Simulation summary

formula & space group & functional & conduction-band effective mass [m₀] \\
\hline
SrICl & P21/m, #11 & r²SCAN+rVV10 & 1.00 \\
Mg2Ga2Se2S3 & P-3m1, #164 & r²SCAN+rVV10 & 0.20 \\
Li2ReO3 & R-3c, #167 & r2SCAN & 1.00 \\
BaFe(AsO4)2 & C2/m & r²SCAN+U & 15.00 \\
CsRbGeSeS2 & C2/m & r²SCAN+rVV10 & 1.50 \\
cubic Cr3B7O13Cl boracite & - & r²SCAN+U & 31.00 \\
Zr2FePtBi2 & I-42d, #122 & r2SCAN & 0.43 \\
TlCu2IBr2 & P21/m, #11 & r²SCAN+rVV10 & 0.48 \\
CuVF6 & I4/mmm, #139 & r2SCAN & 1.20 \\
Hg2ZrS2 & P-3m1 & r²SCAN+rVV10 & 0.44 \\
Cs3NdHo2Se6 & C2/m, #12 & r²SCAN+rVV10 & 0.47 \\
Fe2Ti3W(PO4)6 & P1, #1 & r²SCAN+U & 38.00 \\